Li2ZnSnO4 (space group P2/m)
functional: HSE
calculated smallest direct gap: 3.96 eV
D_calc: 5.48 g/cm^3
signed distance to the hull of all other phases (positive above): 55 meV per atom

monoclinic Sr3Ga2As4 (space group C2/c)
functional: HSE
calculated smallest direct gap: 1.47 eV
calculated energy gap including spin-orbit interaction: 1.32 eV